Computed values

| formula | symmetry | functional | remark | result |
|---|---|---|---|---|
| C3N6Y2 | R-3c, #167 | r2SCAN | - | D_calc 2.77 g/cm³; formation energy ΔEcp relative to the most competing phases 7 meV atom⁻¹; cohesive energy 6.37 eV per atom |
| SiTa2(131) | Fddd, #70 | r2SCAN | - | surface energy γ 2.8 J m-2 |
| Ag3Cl6Sc | R-3, #148 | r2SCAN+rVV10 | - | D_calc 4.19 g/cm³; formation energy ΔEcp relative to the most competing phases 19 meV atom⁻¹; cohesive energy 3.55 eV per atom |
| MgN3Zr2 | Pnma, #62 | r2SCAN | - | net spin moment 0.0 μB per atom |
| Ge4Y2Zr3 | Pnma, #62 | r2SCAN+rVV10 | - | bulk modulus 107 GPa |
| Co9Cu3O16 | C222, #21 | r2SCAN | the magnetic order is undecided | net spin moment 0.0 μB per atom |
| Al15Cu16S8ScSe24 | P1, #1 | B3LYP | - | calculated E_gap with SO coupling 2.67 eV; D_calc 4.24 g/cm³; formation energy ΔEcp relative to the most competing phases 11 meV atom⁻¹ |
| AlN2Ti4 | Cmcm, #63 | r2SCAN | - | average volume per atom 13 A^3/atom |